| Compound | Symmetry | Method | Result |
|---|---|---|---|
| Pb2HfGeN4 | Cm, No. 8 | DFT (r2SCAN) | D_calc 9.175 g cm⁻³; average nearest-neighbor distance 2.006 angstrom; a 9.671 angstrom; b-axis length 5.952 angstrom; length of lattice vector c 5.399 angstrom; interaxial angle β in the conventional cell 122.8 deg |
| ScCo2Cd | C2/m, No. 12 | DFT (r2SCAN) | D_calc 7.526 g cm⁻³; average nearest-neighbor distance 2.705 angstrom; average bond length from Cd to its 14 closest atoms 2.885 angstrom |
| KNaCd2Bi2 | P4mm, No. 99 | DFT (r2SCAN) | D_calc 6.122 g cm⁻³; average nearest-neighbor distance 3.192 angstrom; a 4.808 angstrom; length of lattice vector c 8.269 angstrom; mean distance d_avg of the 4 nearest atoms from the Cd site 3.043 angstrom |
| Fr2BaPbF6 | R3, No. 146 | hybrid DFT (HSE06) | D_calc 6.139 g cm⁻³; average nearest-neighbor distance 2.604 angstrom; a 7.051 angstrom; length of lattice vector c 17.05 angstrom; average bond length from Pb to its 6 closest atoms 2.463 angstrom; average bond length from Ba to its 6 closest atoms 2.570 angstrom |